Calculated properties

rhombohedral Y2TeSe [R3m] by r2SCAN => net moment 0.0 μB/atom
Hf3Te2 [I4/mmm] by r2SCAN+D4 => bulk modulus 50 GPa
orthorhombic BeB2C2 [Pmmn] by the RPA on formation and cohesion (on r2SCAN's orbitals) => cohesive energy by the RPA 5.90 eV per atom, formation energy by the RPA -0.19 eV per atom
rhombohedral nickel boride NiB4 [R-3m] by r2SCAN => shear modulus 172 GPa, Young's modulus 422 GPa
Mn2Co3Ga [Cmmm] by r2SCAN => volume 12 Å³/atom
tetragonal Mg2TeSe [P-4m2] by r2SCAN => volume 30 Å³/atom
tetragonal barium gallium oxide Ba3GaO5 [I4/mcm] by r2SCAN => energy of formation -2.5 eV/atom
monoclinic barium bismuth molybdenum oxide BaBi2Mo4O16 [C2/c] by r2SCAN+rVV10 => energy of formation -2.2 eV/atom